With r²SCAN molecular dynamics, we obtain for the recoil ejection of SiBr from the surface of initially bare Si(100), with buckled dimers (p(2×2)), then modified (added Br: 5.1 per nm²) (kick along the outward normal to the group SiBr as a whole, which has 3 Si-Si bonds to the surface and whose Si lies 2.10 Å below the highest atom, 1.18 nm² cell at 0 K, one trajectory after a recoil of 17.2 eV) a magnetic moment within the SiBr's atomic spheres (at 77.57 fs) of 0.23 μB, a magnetic moment within the SiBr's atomic spheres (at 90.94 fs) of 0.27 μB and a magnetic moment within the SiBr's atomic spheres (at 102.69 fs) of 0.30 μB.